DFT results

Within r2SCAN shifted to the HSE06 gap + SOC, RbBaPaO4 (I4mm) is found to have a refractive index at 589 nm (across c) of 1.85 and a refractive index at 589 nm (along c) of 1.92. Within GW (G0W0@r2SCAN), monoclinic MnCl2·2H2O (C2/m, monoclinic) is found to have a calculated least direct gap of 6.47 eV, a calculated band gap with spin-orbit coupling of 6.42 eV, a quasiparticle weight at valence top of 0.79 and a quasiparticle weight at conduction bottom of 0.85. Within r2SCAN+U, orthorhombic CuF2 (cupric fluoride) (Pnma, orthorhombic) is found to have a calculated least direct gap of 2.52 eV. Within r2SCAN+rVV10, monoclinic LaSn3S6 (P21/m, monoclinic) is found to have a formation energy of -0.95 eV per atom. In the lab, FeO (cubic wustite, Fm-3m) shows a bulk modulus of 155 GPa (single crystal, 298 K, adiabatic, nonstoichiometric Fe_xO, ultrasonic). monoclinic FeO (ferrous oxide) (C2/c, monoclinic) was studied in r2SCAN+U, where its gap slope with pressure equals 26.9 meV/GPa, its calculated gap slope with log volume equals -4.27 eV, its calculated least direct gap slope with log volume equals -4.37 eV, its log moment slope with log volume equals 0.10 and its hydrostatic bulk modulus equals 159 GPa. monoclinic Sr3Mg2As4 (C2/m, monoclinic) was studied in HSE06, where its calculated band gap equals 0.07 eV. orthorhombic Rb2TlAlSb2 (Ibam, orthorhombic) was studied in r2SCAN+rVV10 shifted to the HSE06 gap, where its refractive index at long wavelengths equals 3.27, its electronic permittivity equals 10.7, its refractive index at 589 nm equals 4.59, its birefringence at long wavelengths equals 0.670, its birefringence at 589 nm equals 1.924 and its onset of direct absorption at 1 per μm equals 1.17 eV. Within r²SCAN, rhombohedral SrSnB2S6 (R-3, rhombohedral) is found to have an electron mass (in the ab plane) of 0.67 m_e and an electron mass (along c) of 3.1 m_e. Within r²SCAN, orthorhombic ScVP (Pnma, orthorhombic) is found to have a mean Bader charge (Sc) of 1.47 e, a mean Bader charge (V) of 0.48 e and a mean Bader charge (P) of -1.95 e. Within r²SCAN, trigonal Ag6AlF8 (P-3m1, trigonal) is found to have a reflectance (450 nm) of 10 %, a reflectance (550 nm) of 6 %, a reflectance (633 nm) of 4 % and a reflectance (650 nm) of 3 %. Within r²SCAN, rhombohedral SrNiPt2Ga4 (R-3m, rhombohedral) is found to have a volume of 17.9 Å³ per atom. orthorhombic Mn3Ni2RhAs3 (Amm2, orthorhombic) was studied in r²SCAN, where its plasma frequency equals 2.23 eV, its rms Fermi velocity equals 2.70 ×10⁵ m/s, its resistivity times mean free path equals 28.9 ×10⁻¹⁶ Ω m², its lowest plasma frequency equals 2.19 eV, its highest plasma frequency equals 2.26 eV and its resistivity times mean free path along best axis equals 28.2 ×10⁻¹⁶ Ω m². triclinic BiMnO(PO4) (P-1, triclinic) was studied in HSE06, where its sizes of the largest moments within atomic spheres (Mn) equals 4.22 μB. Within r²SCAN, TiNb4V (P-1) is found to have a mean Bader charge (Ti) of 0.83 e, a mean Bader charge (Nb) of -0.23 e and a mean Bader charge (V) of 0.10 e. tetragonal TmBi2O4I (P4/mmm, tetragonal) was studied in r²SCAN, where its shear modulus equals 43.4 GPa, its Young's modulus equals 109 GPa, its Poisson ratio equals 0.26, its density equals 8.88 g/cm³, its hydrostatic bulk modulus equals 68.4 GPa and its universal anisotropy index equals 1.3. Within r²SCAN, YMg2Ag2 (P-3m1) is found to have a nearest neighbours (Mg–Ag) of 2.70 Å and a nearest neighbours (Y–Ag) of 2.95 Å. Within r2SCAN+rVV10, orthorhombic SrCaZnSbP (Cmc21, orthorhombic) is found to have a quadrupole coupling size (Ca) of 3.08 MHz, a highest NQR line (Ca) of 0.659 MHz, a field gradient Vzz (Zn) of 12.4 ×10²¹ V/m², a field gradient's asymmetry (Zn) of 0.28, a quadrupole coupling size (Zn) of 36.6 MHz and a highest NQR line (Zn) of 10.8 MHz. Within r²SCAN, SnSi(PO4)2 (C2/m) is found to have an electrons per atom (filled shells, P 3p) of 1.1, a band centre from the valence band top (filled shells, P 3p) of -5.96 eV, an electrons per atom (filled shells, O 2p) of 5.1 and a band centre from the valence band top (filled shells, O 2p) of -3.54 eV. Within r²SCAN, tetragonal LaRhGeSi2 (I4mm, tetragonal) is found to have a field gradient Vzz (Ge) of -6.87 ×10²¹ V/m², a field gradient's asymmetry (Ge) of 0.00, a quadrupole coupling size (Ge) of 32.6 MHz, a highest NQR line (Ge) of 5.43 MHz, a field gradient Vzz (Si) of 6.08 ×10²¹ V/m² and a field gradient's asymmetry (Si) of 0.17. La5CoSi2 (Pbam) was studied in r²SCAN, where its reflectance (450 nm) equals 53 %, its reflectance (550 nm) equals 52 %, its reflectance (633 nm) equals 51 % and its reflectance (650 nm) equals 50 %. Within r²SCAN, orthorhombic Ce3InS6 (P21212, orthorhombic) is found to have an effective density of valence states at 300 K of 1.3e+21 per cm³, a distance to the next valence band of its spin of 0.00 eV and a distance to the valence top of the other spin of 0.24 eV. Within r²SCAN, the 121Sb Mössbauer spectrum of La3Pt8Sb (R3m) is found to have an isomer shift against InSb (Sb) of -1.07 mm/s, a quadrupole coupling (Sb) of -2.91 mm/s, a field gradient Vzz (Sb) of 6.64 ×10²¹ V/m² and a field gradient's asymmetry (Sb) of 0.00. ThGa (Pnma) was studied in r²SCAN, where its states at the Fermi level equals 0.72 per eV per atom. monoclinic Pt5Te4 (P21/c, monoclinic) was studied in r²SCAN, where its shear modulus equals 40.8 GPa, its Young's modulus equals 110 GPa, its Poisson ratio equals 0.35, its density equals 12.5 g/cm³, its hydrostatic bulk modulus equals 124 GPa and its universal anisotropy index equals 1.1.